Formula & Space group & Method & E_form [eV/atom] \\
\hline
MoPd₂Pt intermetallic & I4/mmm, no. 139 & r2SCAN & -0.14 \\